DFT results

Task: estimate the B2GP-PLYP-D3(BJ)//ωB97X-D3(BJ) result for the gas-phase ion-pair formation e⁻ + nPrSH → CH2CH2SH⁺ (rearranged) + CH3⁻ + e⁻ (parent molecule: 1-propanethiol) (remark: not checked against measurements).
Answer: 0 K thermochemical threshold energy 10.40 eV

Q: What does B2GP-PLYP-D3(BJ)//ωB97X-D3(BJ) give for the gas-phase dissociative ionization e⁻ + InMeCl2 → InCl2⁺ + CH3 + 2 e⁻ (remark: not checked against measurements)?
A: The 0 K thermochemical threshold energy is 10.74 eV.

Q: What does r2SCAN-D4//ωB97X-D3(BJ) give for the gas-phase dissociative electron attachment e⁻ + WOCl4(NCMe) → WOCl3(NCMe) + Cl⁻ (NCMe: acetonitrile) (remark: not checked against measurements)?
A: The 0 K thermochemical threshold energy is -0.84 eV.

Q: What does r2SCAN-D4//ωB97X-D3(BJ) give for dissociative electron attachment to gas-phase NbF2Cl yielding Cl⁻ and NbF2 (remark: not checked against measurements)?
A: The 0 K thermochemical threshold energy is 0.86 eV.

Q: What does B2GP-PLYP-D3(BJ)//ωB97X-D3(BJ) give for the gas-phase dissociative ionization e⁻ + CuBr → Cu⁺ + Br + 2 e⁻ (remark: not checked against measurements; includes a large, rough spin-orbit shift)?
A: The 0 K thermochemical threshold energy is 11.04 eV.

Q: What does r2SCAN-D4//ωB97X-D3(BJ) give for the gas-phase dissociative electron attachment e⁻ + Te(OH) → Te + OH⁻ (remark: not checked against measurements)?
A: The 0 K thermochemical threshold energy is 0.99 eV.

Q: What does B2GP-PLYP-D3(BJ)//ωB97X-D3(BJ) give for the gas-phase reaction e + OF → F⁺ + O + 2e (remark: not checked against measurements)?
A: The 0 K thermochemical threshold energy is 19.40 eV.

Q: What does r2SCAN-D4//ωB97X-D3(BJ) give for the gas-phase dissociative electron attachment e⁻ + NiF(dmap) → Ni(dmap) + F⁻ (dmap: 1-dimethylamino-2-propoxo) (remark: not checked against measurements)?
A: The 0 K thermochemical threshold energy is 2.23 eV.

Q: What does CCSD(T)//ωB97X-D3(BJ) give for dissociative electron attachment to gas-phase BHCl2 yielding H⁻ and BCl2 (remark: not checked against measurements)?
A: The 0 K thermochemical threshold energy is 3.74 eV.

Task: estimate the ωB97M-V//ωB97X-D3(BJ) result for the gas-phase ion-pair formation e⁻ + Ti(SiMe3)Cl3 → Ti(SiMe3)Cl2⁺ (rearranged) + Cl⁻ + e⁻ (remark: not checked against measurements; a ground state's spin is unsure).
Answer: 0 K thermochemical threshold energy 7.35 eV

Task: estimate the CCSD(T)//ωB97X-D3(BJ) result for the dipolar dissociation (DD) channel e⁻ + WF2 → F⁻ + [WF]⁺ + e⁻ (gas phase) (remark: not checked against measurements; a ground state's spin is unsure).
Answer: 0 K thermochemical threshold energy 11.05 eV

Task: estimate the CCSD(T)//ωB97X-D3(BJ) result for dissociative electron attachment to gas-phase SnClI yielding SnCl⁻ + I (remark: not checked against measurements).
Answer: 0 K thermochemical threshold energy 1.28 eV

Task: estimate the ωB97M-V//ωB97X-D3(BJ) result for the gas-phase dissociative electron attachment e⁻ + ZnHEt → ZnH⁻ + C2H5 (remark: not checked against measurements).
Answer: 0 K thermochemical threshold energy 2.03 eV

Task: estimate the PBE0-D3(BJ)//ωB97X-D3(BJ) result for the gas-phase dissociative electron attachment e⁻ + Me2S → SMe⁻ + CH3 (parent molecule: dimethyl sulfide) (remark: not checked against measurements).
Answer: 0 K thermochemical threshold energy 1.35 eV

Q: What does r2SCAN-D4//ωB97X-D3(BJ) give for the gas-phase dissociative electron attachment e⁻ + HfCp2 → HfCp⁻ + Cp (remark: not checked against measurements; a ground state's spin is unsure)?
A: The 0 K thermochemical threshold energy is 4.12 eV.

Task: estimate the ωB97M-V//ωB97X-D3(BJ) result for the reaction SiF2Cl2(g) + e⁻ → SiFCl2⁺(g) + F(g) + 2e⁻ (remark: not checked against measurements).
Answer: 0 K thermochemical threshold energy 14.82 eV